DFT results

r²SCAN predicts that GaB<sub>4</sub>As<sub>3</sub>PSb (P1, #1) (remark: doubtful) has a CBM effective mass of 0.30 m_0.

DFT-LDA predicts that IrPbRbH<sub>6</sub> (P3m1, #156) has a CBM effective mass of 0.78 m_0.

r2SCAN+rVV10 gives strontium yttrium oxide (Fd-3m, #227) a CBM effective mass of 0.46 m_0.

DFT-LDA gives sodium hexafluorobismuthate (R-3, #148) a CBM effective mass of 1.03 m_0.

r²SCAN predicts that AgNa<sub>2</sub>AsO<sub>4</sub> (I-4, #82) has a CBM effective mass of 0.41 m_0.

SOGGA11 gives HgZnSe<sub>2</sub> (P3m1, #156) a CBM effective mass of 0.08 m_0.

r²SCAN predicts that Ca<sub>2</sub>S<sub>3</sub>O<sub>3</sub> (C2, #5) has a CBM effective mass of 0.65 m_0.

GGA-PBEsol predicts that BeCa<sub>3</sub>N<sub>2</sub>O (P4/mmm, #123) has a CBM effective mass of 0.34 m_0.

MS-B86bl predicts that InVO<sub>3</sub> (R-3, #148) has a CBM effective mass of 0.45 m_0.

r²SCAN gives Al<sub>2</sub>InGa<sub>4</sub>N<sub>7</sub> (R3m, #160) a CBM effective mass of 0.32 m_0.

MS1 predicts that KMgAuSe2 (P2/c) has a CBM effective mass of 0.37 m_0.

WC gives AlAgGeSe<sub>2</sub>S<sub>2</sub> (C2, #5) (remark: doubtful) a CBM effective mass of 0.54 m_0.

mTASK gives AlCs<sub>2</sub>Br<sub>5</sub> (P4/mmm, #123) a CBM effective mass of 0.77 m_0.

HISS+SOC gives Hg<sub>3</sub>NCl<sub>3</sub> (Pm, #6) a CBM effective mass of 0.30 m_0.

r²SCAN predicts that Ca4MgTe3S2 (Imm2) has a CBM effective mass of 0.46 m_0.

r²SCAN gives Al<sub>2</sub>Cd<sub>2</sub>O<sub>5</sub> (Ima2, #46) a CBM effective mass of 0.29 m_0.

GGA-PBEsol predicts that Ga<sub>4</sub>NAs<sub>2</sub>Sb (I-42m, #121) (remark: doubtful: the gap is so narrow that the bands may be inverted) has a CBM effective mass of 0.03 m_0.

EV93 predicts that Sn3SbO4F3 (R3) (remark: doubtful) has a CBM effective mass of 2.52 m_0.

HSEsol predicts that VGaLi<sub>2</sub>O<sub>4</sub> (I-4, #82) has a CBM effective mass of 0.93 m_0.

GGA-PBEsol gives Sc<sub>2</sub>CuAgS<sub>4</sub> (I-42m, #121) a CBM effective mass of 1.34 m_0.

DFT-LDA predicts that AuYCaTe<sub>3</sub> (Cmcm, #63) has a CBM effective mass of 0.44 m_0.

r²SCAN predicts that ZnBeSi<sub>2</sub>Sb<sub>4</sub> (I-4, #82) has a CBM effective mass of 0.35 m_0.

GGA-PBEsol predicts that AlGaSc<sub>2</sub>N<sub>4</sub> (P2/m, #10) (remark: doubtful) has a CBM effective mass of 0.41 m_0.

TM predicts that barium bismuth oxyborate (C2/m, #12) has a CBM effective mass of 0.79 m_0.